DFT results

At the r2SCAN+rVV10 level, Cu3TaS4 (110) covered by Ag (111) shows a shortest distance across of 2.51 Å and an interface dipole of 0.297 eV.

According to r2SCAN+rVV10, KBrO3 (11-20) covered by Cu3Ge (001) has a shortest distance across of 2.14 Å and an interface dipole of 0.965 eV.

According to r2SCAN+rVV10 with HSE06 band edges, ZrTe3 (001)/BaAgP (11-20), lattice match 2 (remark: this method failed a lab check: a barrier's change between two metals on one substrate) has an electron barrier of 0.583 eV and a hole barrier of 0.152 eV.

At the r2SCAN+rVV10 with HSE06 band edges level, Pd3Sn (100)/tetragonal BaTiO3 (100) (remark: this method failed a lab check: a barrier's change between two metals on one substrate) shows an electron barrier of 0.596 eV and a hole barrier of 2.69 eV.